DFT results

Q: What does r²SCAN give for Ba7CaW16O48(TeO3)8 [Cm, no. 8]?
A: The magnetic moment is 0.0 μB per atom.

Task: estimate the r²SCAN+rVV10 result for claudetite (As2O3).
Answer: magnetic moment 0.0 μB per atom

Task: estimate the r²SCAN result for Sm3GaO6 [Cmc21, no. 36] (remark: 4f moments left out).
Answer: magnetic moment 0.0 μB per atom

Task: estimate the HSE result for Ca7MnV8O16 [C2].
Answer: magnetic moment 0.2 μB per atom

Task: estimate the HSEsol result for Cu8Mg4Ge4NTe15 [Cm, no. 8].
Answer: magnetic moment 0.0 μB per atom

Q: What does r²SCAN give for ZrCu6Si2 [P4/mmm]?
A: The magnetic moment is 0.0 μB per atom.

Task: estimate the r²SCAN result for Hf2Bi [C2/m, no. 12].
Answer: magnetic moment 0.0 μB per atom

Q: What does r²SCAN give for Ta63ReN64 [I4/mmm, no. 139] (remark: the magnetic order is undecided)?
A: The magnetic moment is 0.0 μB per atom.

Task: estimate the r²SCAN+rVV10 result for Ag2HgSiSe2S2 [C2, no. 5].
Answer: magnetic moment 0.0 μB per atom

Task: estimate the r²SCAN result for Sr3B6O11F2 [P21].
Answer: magnetic moment 0.0 μB per atom

Task: estimate the r²SCAN+rVV10 result for Cs2LiScCl6 [Fm-3m, no. 225].
Answer: magnetic moment 0.0 μB per atom

Q: What does r²SCAN give for BaSr2GaO4F [I4/mcm, no. 140]?
A: The magnetic moment is 0.0 μB per atom.

Task: estimate the GGA-PBEsol result for LiTb16P15 [Im-3m, no. 229] (remark: 4f moments left out).
Answer: magnetic moment 0.0 μB per atom

Q: What does r²SCAN give for KCu4Se2 [R-3m]?
A: The magnetic moment is 0.0 μB per atom.

Q: What does r²SCAN give for Ni2V4O9 [Cc, no. 9]?
A: The magnetic moment is 0.1 μB per atom.

Q: What does r²SCAN give for ZrNi2Si3 [I4/mmm, no. 139]?
A: The magnetic moment is 0.0 μB per atom.

Q: What does r²SCAN give for Al48SnGe11O96 [C2/m, no. 12]?
A: The magnetic moment is 0.0 μB per atom.

Task: estimate the r²SCAN result for Nd5Rh8Sn15 [Pm, no. 6] (remark: 4f moments left out).
Answer: magnetic moment 0.0 μB per atom

Task: estimate the HSE result for Cd2SnSiN4 [Pmn21, no. 31].
Answer: magnetic moment 0.0 μB per atom

Q: What does r²SCAN+rVV10 give for LiScBr4 [P2/c, no. 13]?
A: The magnetic moment is 0.0 μB per atom.

Q: What does r²SCAN give for CdGa4As4S [I-4, no. 82]?
A: The magnetic moment is 0.0 μB per atom.

Task: estimate the r²SCAN+rVV10 result for Ca2ZnBi2 [Cmc21, no. 36].
Answer: magnetic moment 0.0 μB per atom

Q: What does r²SCAN give for Co16Si15P [Fm-3m, no. 225]?
A: The magnetic moment is 0.5 μB per atom.

Q: What does r²SCAN give for Mn2Ru3Ga4 [P-3m1, no. 164]?
A: The magnetic moment is 0.0 μB per atom.